With ωB97M-V//r2SCAN+rVV10, we obtain for the reaction [C5H15N2Si]* + Ru(tmm)(CO)3 → [C5H15N2Si]Ru(tmm)(CO)2* + CO (Ru(tmm)(CO)3 = tricarbonyl(trimethylenemethane)ruthenium) at a full inhibitor layer of tris(dimethylamino)(methyl)silane (bound by SiMe(NMe2)3 + H* → SiC5H15N2* + C2H7N; 0.7 per nm²) on methylated amorphous SiO$_{2}$ as a model for SiOCH, with 2.8 Si–CH$_{3}$ nm⁻² and 1.4 OH nm⁻² (1.45 nm² cell) (remark: not checked against measurements; one patch of a glass that a learned potential made; the slab may have a lower form) an adsorbed-product state energy with respect to the isolated reactants of 0.21 eV and a reaction energy to the fully separated products, referenced to the separated reactants of 0.45 eV.

With LAK on r2SCAN geometries, we obtain for an O atom (bonded to 2 In and 2 Zn; 2.32 Å from the defect) at an O vacancy (charge +2; the missing O was bonded to 2 In, 1 Ga and 1 Zn; nearest metals Zn at 2.0 Å, In at 2.4 Å, Ga at 2.6 Å, In at 2.8 Å and Zn at 3.2 Å) in a-InGaZnO$_{4}$ model prepared by cooling at 3 K/ps (remark: such values missed their lab check; a learned potential made the glass) a ¹⁷O quadrupolar coupling constant C_Q of -3.57 MHz.

Calculations on the Wulff shape of cubic (Fm-3m) HfO2 (bare, built from the faces (100), (110), (111)) with r2SCAN+rVV10 (remark: not checked against measurements; rests on films that keep their phase only while their symmetry is held) yield an area share of the (111) faces of 100 %, an area share of the (100) faces of 0.0 % and an area share of the (110) faces of 0.0 %.

Calculations on the reaction [C5H14NSi]* + HfI4 → I* + [C5H14NSi]HfI3* at a full inhibitor layer of (dimethylamino)trimethylsilane (bound by SiMe3(NMe2) → SiC5H14N* + ½ H2; 1.9 per nm²) on bare Ru(0001) (1.57 nm² cell) with r2SCAN+rVV10 (remark: not checked against measurements) yield an adsorbed-product state energy with respect to the isolated reactants of -0.88 eV.